Computed values

VCrO2Cl2 (#25) by LDA+U → magnetization M 0.83 μB/atom